Calculated properties

We ran HSE03 on a (111)-oriented tricopper silicide surface in Pm-3m, cubic (4.2-Å-thick slab) and found that its computed energy band gap is 0.0 eV. We ran HSEsol on the (100) surface of NaAcPb2S4 in I4/mmm (11.8 Å film) and found that its ionization potential (IP) is 4.8 eV. We ran r2SCAN on the neutral point defect Va_Cd (site 3 of 4) in Cd4 S1 Te3 in R3m, rhombohedral (32-atom simulation cell, with respect to the elemental phases) and found that its formation enthalpy is 3.2 eV. When Li substituting for Ag in LaAu10Ag2 in P-1 (1 in 4) is calculated with PBEsol, the N(E) within ~0.4 eV of EF is 0.296 states/eV per atom. We ran PET-OMat-S (machine-learned potential) on La2ScPd4Sb3 (lanthanum scandium palladium antimonide) in P-4m2, tetragonal and found that its bulk modulus B0 is 86 GPa. When Au3Zn8 intermetallic in C2/m, monoclinic is calculated with optPBE-vdW (remark: doubtful: it includes the strain energy of another functional's geometry), the ΔHf is -0.1 eV/atom. We ran r2SCAN on the (11-20) surface of SrCrF6 (strontium chromium fluoride) in R-3m, rhombohedral (3.6-Å-thick slab) and found that its EA is 7.0 eV. We ran PBEsol on Ti4Co3 intermetallic in R-3, rhombohedral and found that its lattice parameter along the a axis is 11.13 Å and its lattice parameter c is 5.100 Å. We ran PBEsol on a (100)-oriented Br5 Fr2 Nb1 Se1 surface in I4mm, tetragonal (3.8-Å-thick slab) and found that its EA is 4.4 eV. We ran HSE06 on the point defect In_Al in ZrNbAlC (zirconium niobium aluminum carbide) in P63mc, hexagonal (substitution level 1/8) and found that its N(E) within ~0.4 eV of EF is 0.266 states/eV per atom. When Sc3Pt2Sn3 in P-62m is calculated with HSE06, the N(E) within ~0.2 eV of EF is 0.354 states/eV per atom. When a neutral Bi vacancy (10-fold site) in Sr2Bi3 in Pnna (40-atom cell) is calculated with HSE06, the N(E) within ~0.4 eV of EF is 0.283 states/eV per atom. When the point defect Si_P (site 5 of 7) in Ga2Al5P7 (gallium aluminum phosphide) in R3m, rhombohedral (substitution level 1/21) is calculated with r2SCAN, the lattice parameter along the a axis is 3.872 Å, the lattice parameter c is 66.67 Å, the average nearest-neighbor distance at the 4-coordinate dopant site is 2.426 Å and the volume change per atom is 0.654 %. When MgZr2Sn in I4/mmm is calculated with r2SCAN, the N(E) within ~0.2 eV of EF is 0.559 states/eV per atom and the average electron speed at the Fermi level is 4.509 10⁵ m/s. When As2 Ba1 Ge1 in I-42d, tetragonal is calculated with r²SCAN+D3(BJ)-ATM, the ΔHf is -0.7 eV/atom. We ran PBEsol on the point defect Ag_Au in B11 TiAu in P4/nmm, tetragonal (substitution level 1/16) and found that its N(E) within ~0.4 eV of EF is 0.590 states/eV per atom. We ran r2SCAN on Sb substituting for Ge in Pt3Ge2Si2 in P-1 (1 in 10) and found that its lattice parameter along the a axis is 3.827 Å, its b is 5.129 Å, its lattice parameter c is 6.439 Å, its average nearest-neighbor distance at the 5-coordinate dopant site is 2.636 Å and its volume change per atom is 1.330 %. When the point defect Er_Ti in titanium dioxide-II (substitution level 1/16) is calculated with PBEsol, the net spin magnetization integrated over the cell is 4 Bohr magnetons and the largest atomic spin magnetic moment is 3.094 Bohr magnetons. We ran r²SCAN+rVV10 on the point defect Au_Ag (10-fold site) in CaAg6Ga4 intermetallic in P-6m2, hexagonal (substitution level 1/18) and found that its N(E) within ~0.4 eV of EF is 0.340 states/eV per atom. When FeCo2Pt intermetallic in I-4m2, tetragonal is calculated with BEEF-vdW (remark: doubtful: it includes the strain energy of another functional's geometry), the ΔHf is -0.1 eV/atom. We ran MACE-MPA-0 (machine-learned potential) on CaMg5Sn6 intermetallic in C2/m, monoclinic (remark: doubtful) and found that its ΔHf is -0.2 eV/atom. We ran r2SCAN on TaWGe (tantalum tungsten germanide) in P-62m, hexagonal and found that its V/N is 16 Å³/atom. We ran HSE06 on the point defect Er_Gd in gadolinium scandate in Pnma, orthorhombic (substitution level 1/8) and found that its computed HOMO-LUMO energy gap ΔEHL is 5.711 eV, its net spin magnetization integrated over the cell is 52 Bohr magnetons and its largest atomic spin magnetic moment is 6.847 Bohr magnetons. When At1 Co1 O6 Sr1 in P312, trigonal is calculated with PET-MAD-S 1.6 (machine-learned potential), the elastic stiffness c44 is 42.36 GPa, the Hill-averaged Poisson ratio is 0.315, the polycrystalline longitudinal elastic wave velocity vl is 5.097 km/s, the polycrystalline shear wave velocity is 2.651 km/s and the θD^el is 366.4 K.